First-principles data

lanthanum-doped wurtzite AlN (8.33% of cation sites), (0001) film, in-plane biaxial strain +3%, a single quasi-random Al44La4N48 configuration by r²SCAN (remark: the same calculation in r2SCAN+rVV10 missed its lab check) => optical permittivity perpendicular to c 4.72, optical permittivity along c 4.81
wurtzite Al0.67Sc0.33N with P on 4.17% of the anion sites, stress-free, one quasi-random Al32Sc16P2N46 cell by r2SCAN+rVV10 (remark: this method missed its lab check) => optical permittivity perpendicular to c 5.17, optical permittivity along c 5.54
wurtzite AlN with Sc on 27.1% of the cation sites, (0001) film at 0% biaxial strain, one quasi-random Al35Sc13N48 cell by r2SCAN+rVV10 (remark: this method missed its lab check) => optical permittivity perpendicular to c 4.83, optical permittivity along c 5.05
lutetium-doped wurtzite Al0.75Sc0.25N (12.5% of cation sites), cell and ions relaxed to zero stress, single Al30Sc12Lu6N48 SQS cell by r²SCAN (remark: the same calculation in r2SCAN+rVV10 missed its lab check) => optical permittivity perpendicular to c 5.05, optical permittivity along c 5.30
vacancy-compensated Zn-doped wurtzite AlN (Zn on 12.5% of cation sites, vacancies on 4.17% of N sites), cell and ions relaxed to zero stress, single Al42Zn6N46 SQS cell by GGA-PBEsol (remark: the same calculation in r2SCAN+rVV10 missed its lab check) => optical permittivity perpendicular to c 4.87, optical permittivity along c 5.20
wurtzite AlN co-doped with Sr (8.33% of cation sites) and Si (8.33% of cation sites), cell and ions relaxed to zero stress, single Al40Sr4Si4N48 SQS cell by DFT-LDA (remark: the same calculation in r2SCAN+rVV10 missed its lab check) => optical permittivity perpendicular to c 4.78, optical permittivity along c 4.95
yttrium-doped wurtzite Al0.67Sc0.33N (8.33% of cation sites), (0001) film, in-plane biaxial strain +3%, a single quasi-random Al28Sc16Y4N48 configuration by GGA-PBEsol (remark: the same calculation in r2SCAN+rVV10 missed its lab check) => optical permittivity perpendicular to c 5.78, optical permittivity along c 6.22
w-Al0.75Sc0.25N with 12.5% O on the anion sublattice and 4.17% compensating vacancies on the cation sublattice, cell and ions relaxed to zero stress, single Al34Sc12N42O6 SQS cell by HSE (remark: the same calculation in r2SCAN+rVV10 missed its lab check) => optical permittivity perpendicular to c 4.36, optical permittivity along c 4.49
wurtzite ZnO with Mg on 66.7% of the cation sites, (0001) film at -3% biaxial strain, one quasi-random Mg32Zn16O48 cell by r²SCAN (remark: the same calculation in r2SCAN+rVV10 missed its lab check) => optical permittivity perpendicular to c 3.14, optical permittivity along c 3.24
calcium-doped wurtzite ZnO (33.3% of cation sites), cell and ions relaxed to zero stress, single Zn32Ca16O48 SQS cell by GGA-PBEsol (remark: the same calculation in r2SCAN+rVV10 missed its lab check) => optical permittivity perpendicular to c 4.22, optical permittivity along c 4.25
lanthanum-doped wurtzite Al0.83Sc0.17N (4.17% of cation sites), cell and ions relaxed to zero stress, single Al38Sc8La2N48 SQS cell by HSE (remark: the same calculation in r2SCAN+rVV10 missed its lab check) => optical permittivity perpendicular to c 4.66, optical permittivity along c 4.79
magnesium-doped wurtzite ZnO (50% of cation sites) with dopants filling consecutive basal planes in turn, relaxed lattice, Zn24Mg24O48 simulation cell by HSE (remark: the same calculation in r2SCAN+rVV10 missed its lab check) => optical permittivity perpendicular to c 3.20, optical permittivity along c 3.19
indium-doped wurtzite Ga0.75Sc0.25N (16.7% of cation sites), cell and ions relaxed to zero stress, single Ga28Sc12In8N48 SQS cell by r2SCAN+rVV10 (remark: this method missed its lab check) => optical permittivity perpendicular to c 5.89, optical permittivity along c 6.08
wurtzite Al0.67Sc0.33N with Ti on 6.25% of the cation sites and compensating vacancies on 2.08% of the cation sites, stress-free, one quasi-random Al28Sc16Ti3N48 cell by HSE (remark: the same calculation in r2SCAN+rVV10 missed its lab check) => optical permittivity perpendicular to c 4.99, optical permittivity along c 5.26
wurtzite AlN co-doped with Mg (16.7% of cation sites) and Hf (16.7% of cation sites), (0001) film, in-plane biaxial strain -3%, a single quasi-random Al32Mg8Hf8N48 configuration by r²SCAN (remark: the same calculation in r2SCAN+rVV10 missed its lab check) => optical permittivity perpendicular to c 4.74, optical permittivity along c 4.97
wurtzite Al0.67Sc0.33N co-doped with Zn on 2.08% of cation sites and O on 2.08% of anion sites, cell and ions relaxed to zero stress, single Al31Sc16ZnN47O SQS cell by GGA-PBEsol (remark: the same calculation in r2SCAN+rVV10 missed its lab check) => optical permittivity perpendicular to c 5.40, optical permittivity along c 5.77